Calculated properties

B3LYP-D4/C-PCM with no outer waters run on aqueous [Ta(C2O4)2(OH)2(H2O)]⁻, pentagonal bipyramidal, singlet, ligand bound by 4 carboxyl O; ligand, in any protonation state: oxalate finished: shortest Ta–O(carboxyl) bond length = 2.062 Å, length of the longest tantalum–carboxyl oxygen bond = 2.155 Å, length of the shortest Ta–OH bond = 1.900 Å, greatest tantalum–oxygen distance to coordinated OH⁻ = 1.951 Å, bond length R(Ta–OH₂) = 2.268 Å